Calculated properties

ZnNiY2O6 (C2/m, no. 12) was studied in PBEsol, where its computed smallest direct gap equals 1.105 eV.
NiPt2Co (P4/mmm, no. 123) was studied in r2SCAN, where its net magnetic moment equals 0.93 μB/atom.
C4H16Cl6N2Pt (Immm, no. 71) (-2.4% uniaxial strain along [100]) was studied in rVV10 (remark: doubtful), where its hole mass (harmonic mean over directions) equals 4.976 m_e.
Within HSE06, ordered Na0.75Li0.25AlC (P-6m2, no. 187) is found to have a volume of 14.8 Å³/atom.